DFT results

r2SCAN on HSE06 geometries run on wurtzite AlN, point defect Au_Al, charge 0, spin 1, about C1 symmetry, nucleus: Al with 4 N at 1.88 to 1.90 Å, 3.12 Å from the atom with the most spin (remark: the isotropic part lacks core polarization) finished: a_iso(²⁷Al) = -7.02 MHz, b(²⁷Al) = (A_∥ − A_iso)/2 = 0.26 MHz
HSE06 run on alpha-Al2O3, v_O–Ca_Al, charge +2, spin 1/2, about C1 symmetry, nucleus: Al with 6 O at 1.84 to 2.02 Å, 2.02 Å from the atom with the most spin (remark: the isotropic part lacks core polarization) finished: a_iso(²⁷Al) = -11.8 MHz, b(²⁷Al) = (A_∥ − A_iso)/2 = 0.96 MHz